Compound & Symmetry & Functional & Result \\
\hline
TiSnTe6 & C2/m & r2SCAN+rVV10 & electron band mass 0.32 m_e \\
La7OsCl12 & R-3 & r2SCAN+rVV10 & NN La–Os separation 2.81 angstrom; NN La–Cl separation 2.88 angstrom \\